Simulation summary

clean β-Ga$_2$O$_3$(010) surface, etch step SOCl2(g) → Cl (on 2 Ga) + SOCl (on 1 Ga and 1 O) (SOCl2 breaking its S-Cl bond), supercell cross-section 1.37 nm² by r2SCAN+rVV10 (remark: the surface is metastable, as it has a lower form) → scissile Cl–S bond length in the transition structure 2.44 Å